{"formula": "LiCa3CuO6", "sg": "R-3c", "xc": "r2SCAN meta-GGA", "E_f [eV atom⁻¹]": -2.17}
{"formula": "CuAlSiSe4", "sg": "I-4", "xc": "r2SCAN+rVV10", "volumetric mass density [g/cm3]": 4.52, "decomposition energy (negative if stable) [meV/atom]": 1, "cohesive energy E_c [eV atom⁻¹]": 3.99, "lab value": "CuAlSiSe4 (tetragonal): density 4.23 g/cm³"}
{"formula": "RuSO4", "sg": "Cmcm", "xc": "HSE06 hybrid DFT", "computed direct band gap [eV]": 2.80, "computed band gap in the presence of spin-orbit coupling [eV]": 2.79, "volumetric mass density [g/cm3]": 4.81, "decomposition energy (negative if stable) [meV/atom]": 80}
{"formula": "CaNbO3", "sg": "Pnma", "case": "(101) surface", "xc": "r2SCAN meta-GGA", "surface formation energy [J m⁻²]": 1.35}
{"formula": "cubic PbZrO3", "sg": "Pm-3m", "case": "(100) slab", "xc": "r2SCAN meta-GGA", "remark": "perhaps lowered by a distortion", "surface formation energy [J m⁻²]": 1.00}
{"formula": "Lu2TiO5", "sg": "Cmcm", "case": "(110) slab", "xc": "band alignment in G0W0 (on r2SCAN's bands)", "remark": "about 0.3 eV more on a face of like energy", "E_vac − E_VBM (G0W0, lowest-energy surface) [eV]": 7.27, "G0W0 electron affinity [eV]": 1.91}
{"formula": "Sc3SnB5", "sg": "P-6m2", "xc": "GGA-PBEsol", "net spin moment [μ_B/atom]": 0.00}
{"formula": "ThZnAsN", "sg": "P4/nmm", "xc": "r2SCAN meta-GGA", "volume [A^3/atom]": 18.9}
{"formula": "LaCo2", "sg": "P6/mmm", "xc": "r2SCAN meta-GGA", "volume [A^3/atom]": 19.8}
{"formula": "Pd2VO6", "sg": "P42/mnm", "xc": "r2SCAN meta-GGA", "shear modulus [GPa]": 86, "Young's modulus [GPa]": 229}
{"formula": "PrNiIn2", "sg": "Cmcm", "xc": "r2SCAN meta-GGA", "volumetric mass density [g/cm3]": 8.07, "decomposition energy (negative if stable) [meV/atom]": -1, "electronic density of states at the Fermi level N(E_F) [per eV per atom]": 0.42}
{"formula": "Zr3PbB5", "sg": "R-3m", "xc": "a learned potential, on a structure that the potential relaxed and DFT didn't", "MLIP-relaxed volume (no DFT relaxation) [A^3/atom]": 12.67, "E_f (MLIP energy and geometry, not DFT-relaxed) [eV atom⁻¹]": -0.895, "machine-learned force field energy above the hull of competing phases (MLFF-optimised geometry, not optimised by DFT) [meV/atom]": 45}
{"formula": "Ni3Al2Si3", "sg": "R3m", "xc": "r2SCAN meta-GGA", "volume [A^3/atom]": 12.9}
{"formula": "Na7Bi2Nb5O21", "sg": "R3", "xc": "r2SCAN meta-GGA", "volume [A^3/atom]": 13.3}
{"formula": "BaSrInO3Cl", "sg": "P4/nmm", "xc": "HSE06 hybrid DFT", "computed E_g [eV]": 3.78}
{"formula": "NiGe2", "sg": "P4/mbm", "case": "(201) slab, spin polarisation off", "xc": "r2SCAN meta-GGA", "surface formation energy [J m⁻²]": 0.89}